Computed values

[vdW-DF2] ordered Hf0.75Zr0.25S3, nanosheet (remark: doubtful: it includes the strain energy of another functional's geometry): E_mix (reference: ZrS3 and HfS3 sheets of the same type) = 0.145 meV atom⁻¹
[PET-OMAD-S+D3(BJ) (machine-learned potential)] ordered Hf0.5Zr0.5S3, nanosheet: E_mix (reference: ZrS3 and HfS3 sheets of the same type) = -0.251 meV atom⁻¹